Computed values

Task: estimate the r²SCAN result for Sc2SnSe (R-3m, #166) (remark: doubtful: it relaxed to a cell whose proportions differ from the given one's by over 8%).
Answer: density of states within about 0.2 eV of the Fermi level 0.348 states/eV per atom and mean Fermi velocity 4.504 10⁵ m/s